First-principles data

Li4Hg2O3 [C2/m]
functional: r2SCAN meta-GGA
magnetization M: 0.00 Bohr magnetons per atom

HfMo2O5 [Pm-3n]
functional: r2SCAN meta-GGA
remark: the magnetic order is undecided
magnetization M: 0.14 Bohr magnetons per atom

NiZrN2 [No. 141]
functional: r2SCAN meta-GGA
magnetization M: 0.00 Bohr magnetons per atom

La2MgTe4 [No. 227]
functional: r²SCAN+rVV10
magnetization M: 0.00 Bohr magnetons per atom

sodium manganese(III) oxide [No. 122]
functional: r²SCAN+U
magnetization M: 0.00 Bohr magnetons per atom

Mg2Ti2Se5 [No. 147]
functional: r²SCAN+rVV10
remark: the magnetic order is undecided
magnetization M: 0.07 Bohr magnetons per atom

Zr2Cr3Si5 [Ibam]
functional: r2SCAN meta-GGA
remark: the magnetic order is undecided
magnetization M: 0.00 Bohr magnetons per atom

Cu2MgSiTe4 [C2/m]
functional: r²SCAN+rVV10
magnetization M: 0.00 Bohr magnetons per atom

stannite copper cadmium tin sulphide [No. 121]
functional: r²SCANh
magnetization M: 0.00 Bohr magnetons per atom

Pd2VSe4 [Pbam]
functional: r2SCAN meta-GGA
magnetization M: 0.00 Bohr magnetons per atom

ZnNiZrO4 [No. 91]
functional: r²SCAN+U
magnetization M: 0.00 Bohr magnetons per atom

LaNbO3 [Pbca]
functional: r2SCAN meta-GGA
magnetization M: 0.00 Bohr magnetons per atom